Simulation summary

crystal & space group & system & theory & remark & energy of formation [eV] \\
\hline
monoclinic Fe$_{3}$PtPd$_{3}$Ni$_{5}$ & No. 6 & neutral Pt$_{\mathrm{Fe}}$ (next to 6 Ni, 4 Pd and 2 Pt), pure-element reservoirs, 24-atom supercell & MACE-MPA-0 (machine-learned potential) & - & 0.3 \\
Nb2Ru3In & P4/mmm & neutral In vacancy, 24-atom cell, from the pure elements & BEEF-vdW & doubtful: it includes the strain energy of another functional's geometry & 1.2 \\
orthorhombic ordered Ga$_{0.75}$Al$_{0.25}$P$_{0.75}$As$_{0.25}$ & No. 25 & neutral V$_{\mathrm{Ga}}$ (site 2 of 3), pure-element reservoirs, 32-atom supercell & SCAN+rVV10 & doubtful: it includes the strain energy of another functional's geometry & 4.6 \\
K2CaSn2S4 & C2/m & neutral Ca interstitial, 27-atom cell, from the pure elements & HSE06 & - & -1.4 \\